## interstitial F at the Σ3 (111)[1-10] symmetric tilt grain boundary in CsCl-type IrAl, one solute atom per 0.62 nm²
RPBE results
remark: not checked against measurements
E_seg at the most stable site, relative to a bulk IrAl interstitial site (negative = bound): -2.79 eV